DFT results

Crystal  Symmetry  System  Functional  Remark  Result
LaCuHf2N4  Cmcm  -  DFT-PBEsol  -  K0 209 GPa
Au3In2Sb  C2/m  neutral Sb vacancy, 36-atom cell, from the pure elements  DFT-PBEsol  doubtful  E_f 1.11 eV
Zn2Ni3Ti(10-10) surface  P-3m1  3.5 Å thin film  DFT-PBEsol  -  calculated VBM–CBM gap 0.00 eV
Sn4Cd3ZnAs6Sb2  P1  -  DFT (r2SCAN)  -  E_form -0.17 eV per atom
Au2RhY  I-4m2  -  r²SCAN+SOC  -  DOS within ~0.2 eV of EF 0.371 states/eV per atom; ⟨vF⟩ 5.338 10⁵ m/s
Cu3Au-type InPt3  -  Au at the Pt position, substituted fraction x = 1/24  DFT (r2SCAN)  -  DOS within ~0.4 eV of EF 0.648 states/eV per atom
Ga4In2PAs5  Cm  Al at the In position (next to 2 As and 2 P), substituted fraction x = 1/6  hybrid DFT (HSE06)  doubtful: it includes the strain energy of another functional's geometry  substitution energy -0.62 eV
Cu2Ca2PAs(11-20) surface  P-6m2  8.1 Å thin film  DFT-PBEsol  -  ionisation energy 3.78 eV
AuMgBa  P-6m2  neutral Au-on-Mg antisite defect, pure-element reservoirs, 24-atom supercell  PET-OMAD-S (machine-learned potential)  -  E_f -0.68 eV
In8P4As3Sb  P3m1  S at the As position (site 3 of 3), substituted fraction x = 1/9  DFT (r2SCAN)  -  substitution energy 0.18 eV
RuSr2LiO6(100) surface  I4/m  5.4 Å thin film  SevenNet-l3i5 (machine-learned potential)  -  γ_surf 0.71 J/m²
ordered WSe0.5Te1.5  P2/m  -  rev-vdW-DF2  -  hole eff. mass (directional harmonic avg.) 1.398 m0
zinc-blende AlP  F-43m  -  DFT (r2SCAN)  -  cell volume per atom 20.6 Å³ per atom
Bi4InAg3Sr2  C222  Mg at the Ag position (4-fold site), substituted fraction x = 1/9  SOGGA  -  DOS within ~0.4 eV of EF 0.320 states/eV per atom
VAl2O5(001) surface  Cmcm  4.8 Å thin film  PET-OMat-S (machine-learned potential)  -  γ_surf 1.54 J/m²
Mo2W3S6Se4  Cm  2D sheet, 2 monolayers  HSE06+D3(BJ)  -  calculated VBM–CBM gap 1.79 eV